When MgTiRhIn (space group F-43m, no. 216) (constrained to the MgTiRhAl lattice) is calculated with GGA-PBEsol, the computed band gap Eg is 0.72 eV.
We ran mBEEF on Ti4WRu3 (space group P4/mmm, no. 123) and found that its mean atomic volume is 14.6 Å^3/atom.
When Mg2Cd2Hg2TeS5 (space group C2, no. 5) (uniaxial strain ∥ [010]: -1.5%) is calculated with HSE, the computed band gap Eg is 1.64 eV.
When LuTaO4 (lutetium tantalate) (space group P2/c, no. 13) is calculated with HSE, the smallest first-neighbour distance of lutetium is 2.203 Å and the longest Lu bond length in the first coordination shell is 2.975 Å.
When chalcopyrite silver aluminum sulfide (pressure: 0.5 GPa) is calculated with r²SCAN, the computed band gap Eg is 2.53 eV. Measurements on AgAlS2 (chalcopyrite, I-42d) at ambient pressure find a band gap of 3.13 eV.
When CaSn2Te3 (space group P-3m1, no. 164) is calculated with GGA-PBEsol, the enthalpy of formation is -0.71 eV/atom.
We ran HSE06+D3 on 1T-hafnium disulfide (space group P-3m1, no. 164) and found that its minimum optical phonon frequency ω_min at the Γ point (imaginary modes negative) is 158.6 1/cm.
When MoRh (space group P2/m, no. 10) (constrained to the NbRh lattice) is calculated with GGA-PBEsol, the minimum optical phonon frequency ω_min at the Γ point (imaginary modes negative) is 100.4 1/cm.